In3AlSbN3 (Pmm2) by PET-OMAD-S (machine-learned potential) (remark: without LO-TO splitting) -> ω_max(Γ) 576 cm-1
MgCd4SSe4 (R3m), on the lattice of MgZn4SSe4 by PET-OMAD-S (machine-learned potential) (remark: without LO-TO splitting) -> ω_max(Γ) 385 cm-1
TiTaAlN (P-6m2) by DFT-PBEsol (remark: without LO-TO splitting) -> ω_max(Γ) 594 cm-1
ordered Sc0.6In0.4N (Immm) by PET-OMAD-S (machine-learned potential) (remark: without LO-TO splitting) -> ω_max(Γ) 601 cm-1
KLu2NbO6 (R3) by DFT-HSE06 (remark: without LO-TO splitting) -> ω_max(Γ) 712 cm-1
Sn3Se4 (C2/m) by PET-OMAD-S (machine-learned potential) (remark: without LO-TO splitting) -> ω_max(Γ) 189 cm-1
Ta2Si (ditantalum silicide) (I4/mcm), -1.2% [100] uniaxial strain by DFT-PBEsol (remark: without LO-TO splitting) -> ω_max(Γ) 435 cm-1
RhCu2Al3 (P-3m1) by DFT-PBEsol (remark: without LO-TO splitting) -> ω_max(Γ) 320 cm-1
Pb3Sn2Se2Te3 (Imm2) by DFT-r2SCAN (remark: without LO-TO splitting) -> ω_max(Γ) 136 cm-1
L12 VPt3, uniaxial ε_[111] = +2%, ε⊥ = 0 by DFT-HSE06 (remark: without LO-TO splitting) -> ω_max(Γ) 196 cm-1
SrTiNb2O8 (C2/m), lattice fixed to that of SrGeNb2O8 by SevenNet-0 (machine-learned potential) (remark: without LO-TO splitting) -> ω_max(Γ) 896 cm-1
ordered AuIn0.75Ga0.25O2 (P-3m1) by PET-MAD-S 1.6 (machine-learned potential) (remark: without LO-TO splitting) -> ω_max(Γ) 676 cm-1
TlSiO3 (P-31m) by DFT-PBEsol (remark: without LO-TO splitting) -> ω_max(Γ) 773 cm-1
CuAg (P6/mmm), lattice fixed to that of CuIn by SOGGA (remark: without LO-TO splitting) -> ω_max(Γ) 199 cm-1
Ga2AlPSb2 (Imm2) by DFT-PBEsol (remark: without LO-TO splitting) -> ω_max(Γ) 376 cm-1
ScCdNi4 (F-43m) by MACE-MPA-0 (machine-learned potential) (remark: without LO-TO splitting) -> ω_max(Γ) 278 cm-1
Sn7C (Pmm2), uniaxial ε_[001] = +1.5%, ε⊥ = 0 by DFT-HSE06 (remark: without LO-TO splitting) -> ω_max(Γ) 513 cm-1
Co2HfSi2 (I4/mmm), -0.75% isotropic strain within the (100) plane by DFT-r2SCAN (remark: without LO-TO splitting) -> ω_max(Γ) 548 cm-1
RbScTe2 (R-3m) by DFT-PBEsol (remark: without LO-TO splitting) -> ω_max(Γ) 234 cm-1
Ti3Sn (Pm-3m), uniaxial ε_[111] = +1%, ε⊥ = 0 by DFT-HSE06 (remark: without LO-TO splitting) -> ω_max(Γ) 260 cm-1
L12 FePt3, +3% [110] uniaxial strain by DFT-PBEsol (remark: not the ground state; without LO-TO splitting) -> ω_max(Γ) 193 cm-1
BeZn2CdSeTe3 (Pm), under 2 GPa pressure by DFT-r2SCAN (remark: without LO-TO splitting) -> ω_max(Γ) 478 cm-1
LaAuZnP2 (P3m1), lattice fixed to that of LaAuZnAs2 by DFT-PBEsol (remark: without LO-TO splitting) -> ω_max(Γ) 249 cm-1
MgPbHg2S4 (Cm) by DFT-r2SCAN (remark: without LO-TO splitting) -> ω_max(Γ) 367 cm-1